Computed values

crystal  space group  system  functional  remark  result
monoclinic HfO2  P21/c  Al on Hf's site next to interstitial H, charge +1, spin 1/2, about C1 symmetry, nucleus: O with 3 Hf at 2.13 to 2.20 Å, with the most spin  HSE  a lower, rearranged state exists  isotropic ¹⁷O hyperfine coupling a -52.0 MHz; axial ¹⁷O hyperfine coupling b (A∥ = a + 2b) -117 MHz; quadrupole coupling eQVzz/h of ¹⁷O -12.3 MHz; field-gradient asymmetry η 0.03; net spin on the atom (in its Voronoi cell) 0.751 electrons; net s spin on the atom (in its PAW sphere) 0.012 electrons
α-quartz silicon(IV) oxide  P3221  substitutional F on the O site neighboring substitutional As on the Si site, charge -1, spin 1/2, about C1 symmetry, nucleus: O with 2 Si at 1.60 to 1.61 Å, 3.45 Å from the atom with the most spin  DD-PBE0 on HSE06 geometries  this charge is never the stable one  isotropic ¹⁷O hyperfine coupling a -8.46 MHz; axial ¹⁷O hyperfine coupling b (A∥ = a + 2b) -0.91 MHz; quadrupole coupling eQVzz/h of ¹⁷O -5.44 MHz; net spin on the atom (in its Voronoi cell) 0.018 electrons